At the RPBE//r²SCAN+rVV10 level, the reaction SiH2Cl2(g) → SiH2Cl* + Cl* (dissociative adsorption) at two neighbouring top atoms (bare Si and bare Si) on otherwise H-covered 4H-SiC(0001) (0.98 nm² cell) (remark: not checked against measurements; its electronic state is in doubt) shows a pre-reaction adsorption energy, negative when bound of 0.17 eV and an energy of reaction, from isolated reactants to product of -1.99 eV.
According to RPBE//r²SCAN+rVV10, the reaction O-MoOCl3* + H2O → O-MoOCl2(OH)* + HCl (co-reactant's ligand exchange; following O-H* + MoOCl4 → O-MoOCl3* + HCl; the grafted Mo is bonded to one O of the surface) on α-cristobalite SiO<sub>2</sub>(101) surface with a single-silanol density of 4.9 nm⁻² (periodic surface cell, 1.63 nm²) (remark: not checked against measurements) has a pre-reaction adsorption energy, negative when bound of -0.49 eV, a reaction energy after desorption of the gaseous product, relative to the separated reactants of 0.04 eV, a reaction energy ΔE, separated reactants → separated products, at the most favorable site found of -0.01 eV, an E(adsorbed products) − E(separated reactants), before desorption of 0.03 eV and an E<sub>des</sub> of the gaseous product of 0.01 eV.
According to r²SCAN+rVV10, the reaction O-H* + AlMe2Cl → O-AlMeCl* + CH4 (first ligand exchange) on hydroxylated monoclinic ZrO2(001), with 7.5 bridging OH per nm² (1.07 nm² cell) (remark: not checked against measurements) has a pre-reaction adsorption energy, negative when bound of -2.22 eV, a reaction energy after desorption of the gaseous product, relative to the separated reactants of -2.32 eV, a reaction energy ΔE, separated reactants → separated products, at the most favorable site found of -3.86 eV, an E(adsorbed products) − E(separated reactants), before desorption of -2.49 eV and an E<sub>des</sub> of the gaseous product of 0.17 eV.
At the RPBE//r²SCAN+rVV10 level, the reaction SiHCl3(g) → SiHCl2* + Cl* (dissociative adsorption) at the two atoms of one dimer (bare Si and bare Si) on otherwise Cl-covered Si(001)-2×1 (2.36 nm² cell) (remark: not checked against measurements) shows a pre-reaction adsorption energy, negative when bound of 0.23 eV and an energy of reaction, from isolated reactants to product of -0.93 eV.